rhombohedral ZnIn2SnO6 (R3) | r²SCAN | work of adhesion Wad on Ag(111) (r2SCAN) 0.83 J/m2